We ran DFT-PBEsol on tetragonal RuFe$_{2}$Pd [P4/mmm] ((100)-plane biaxial strain: +1.5%) (remark: not the ground state) and found that its cell parameter along the c axis is 5.972 Å, its density ρ is 10.15 g cm⁻³, its average nearest-neighbor distance is 2.548 Å, its shortest bond length from Fe to its first coordination sphere is 2.525 Å, its longest Fe–X distance (X = first-shell neighbor) is 3.144 Å and its relative change in the (100) interplanar spacing is -2.546 %. When tetragonal FeGa$_{2}$Te$_{4}$ [P$\bar{4}$2m] (+3% (001) biaxial strain, out-of-plane dimension fixed) is calculated with DFT-PBEsol (remark: not the ground state), the density of states within about 0.2 eV of the Fermi energy is 0.449 states/eV per atom, the spin polarisation in the vicinity of the Fermi level is -69.83 %, the maximum atom-resolved spin moment is 3.077 μB, the strain energy E$_{s}$ is 11.91 meV atom⁻¹ and the mean in-plane normal stress in the tension-positive convention is 2.115 GPa.